Formula & System & Method & Remark & Result \\
\hline
amorphous Si3N4 film surface with NH2 and NH site densities of 4.3 and 4.3 nm⁻², respectively & reaction NH2* + phenol → OPh* + NH3, 10 Pa gas pressure, 1.16 nm² cell & transition-state theory on HSE06-D3(BJ)//r2SCAN+rVV10 & r2SCAN+rVV10 missed its lab check on sticking probabilities; its edge-sharing tetrahedra may be unusually reactive; one patch of a glass that a learned potential made; the slab has a lower form; with estimated vibrations & log10 of the net rate per site in s⁻¹, ignoring competing reactions (150 °C) -3.0; log10 of the net rate per site in s⁻¹, ignoring competing reactions (250 °C) -2.6; log10 of the net rate per site in s⁻¹, ignoring competing reactions (350 °C) -2.4; log10 of the net rate per site in s⁻¹, ignoring competing reactions (450 °C) -2.2 \\
bare Ru(0001) & reaction Hf(NMe2)4 → Hf(NMe2)3* + NMe2* (Hf(NMe2)4 = tetrakis(dimethylamido)hafnium) at a full inhibitor layer of ethanethiol (bound by EtSH → C2H5S* + ½ H2; 6.3 per nm²), less one molecule per cell,, 1.57 nm² cell, gas at 10 Pa & transition-state theory on rev-vdW-DF2//r2SCAN+rVV10 & not checked against measurements; a structure isn't fully relaxed; from a constrained structure, not a true saddle; the final products' energy is unknown; the inhibitors move aside, over an unknown barrier; with estimated vibrations & log10 of the net rate per site in s⁻¹, ignoring competing reactions (150 °C) -41.9; log10 of the net rate per site in s⁻¹, ignoring competing reactions (250 °C) -35.2; log10 of the net rate per site in s⁻¹, ignoring competing reactions (350 °C) -30.6 \\
amorphous SiO2 with 4.1 OH per nm², carrying the product of O-H* + Mo(cht)(CO)3 → O-Mo(CO)3(cht·H)* & reaction Mo(CO)3(cht·H)* + H2 → Mo(CO)2(cht·H)(H2)* + CO, 10 Pa gas pressure, 1.45 nm² cell & transition-state theory on ωB97M-V//r2SCAN+rVV10 & not checked against measurements; from a constrained structure, not a true saddle; one patch of a glass that a learned potential made; the slab has a lower form; with estimated vibrations & log10 of the net rate per site in s⁻¹, ignoring competing reactions (150 °C) -7.9; log10 of the net rate per site in s⁻¹, ignoring competing reactions (250 °C) -6.0; log10 of the net rate per site in s⁻¹, ignoring competing reactions (350 °C) -4.7; log10 of the net rate per site in s⁻¹, ignoring competing reactions (450 °C) -3.8 \\
chlorinated monoclinic HfO2(-111), with 2.3 terminal Cl and 6.9 bridging Cl per nm² & reaction Cl* + MoOCl4 → MoOCl5* (bound by one of its O in the place of that Cl), 1.31 nm² cell, gas at 10 Pa & transition-state theory on HSE06-D3(BJ)//r2SCAN+rVV10 & r2SCAN+rVV10 missed its lab check on sticking probabilities; includes the strain of a crowded layer; the product can fall back, so it assumes a further step that takes 1 s & log10 of the net rate per site in s⁻¹, ignoring competing reactions (150 °C) -12.5; log10 of the net rate per site in s⁻¹, ignoring competing reactions (250 °C) -12.7; log10 of the net rate per site in s⁻¹, ignoring competing reactions (350 °C) -12.9; log10 of the net rate per site in s⁻¹, ignoring competing reactions (450 °C) -12.9 \\
clean tungsten (110) surface & reaction Mo(CO)6 → Mo(CO)5* + CO* at a full inhibitor layer of trimethoxy(propyl)silane (bound by Si(nPr)(OMe)3 → SiC5H13O2* + CH2O* + ½ H2; 2.0 per nm²), 10 Pa gas pressure, 1.48 nm² cell & transition-state theory on rev-vdW-DF2//r2SCAN+rVV10 & not checked against measurements; a higher saddle may lie on the way; other bonds change too; the inhibitors move aside, over an unknown barrier; the product can fall back, so it assumes a further step that takes 1 s; with estimated vibrations & log10 of the net rate per site in s⁻¹, ignoring competing reactions (150 °C) -0.5; log10 of the net rate per site in s⁻¹, ignoring competing reactions (250 °C) -3.4; log10 of the net rate per site in s⁻¹, ignoring competing reactions (350 °C) -5.3 \\
amorphous Al2O3 with 7.2 OH/nm² & reaction O-[C4H12NSi]* + Ru(EtCp)2 → O-Ru(EtCp)* + [C4H12NSi]EtCp (Ru(EtCp)2 = bis(ethylcyclopentadienyl)ruthenium) at a full inhibitor layer of bis(dimethylamino)dimethylsilane (bound by SiMe2(NMe2)2 + H* → SiC4H12N* + C2H7N; 1.8 per nm²), less one molecule per cell,, 10 Pa gas pressure, 1.11 nm² cell & transition-state theory on r2SCAN+rVV10 & not checked against measurements; a higher saddle may lie on the way; from a constrained structure, not a true saddle; one patch of a glass that a learned potential made; the slab has a lower form; with estimated vibrations & log10 of the net rate per site in s⁻¹, ignoring competing reactions (150 °C) -42.2; log10 of the net rate per site in s⁻¹, ignoring competing reactions (250 °C) -33.4; log10 of the net rate per site in s⁻¹, ignoring competing reactions (350 °C) -27.6 \\